CePdP (P63/mmc, hexagonal) was studied in PET-OMat-S (machine-learned potential), where its E_form equals -1.21 eV per atom. Co2PtAl3 (P4/mmm) was studied in DFT (r2SCAN), where its E_form equals -0.67 eV per atom. W2VMoS2Te5Se (P1) was studied in PET-MAD-S 1.6 (machine-learned potential) (remark: doubtful: it includes the strain energy of another functional's geometry), where its E_form equals -0.46 eV per atom. Within DFT-LDA, Ta4NbGe (Amm2, orthorhombic) (remark: doubtful: it includes the strain energy of another functional's geometry) is found to have an E_form of -0.09 eV per atom.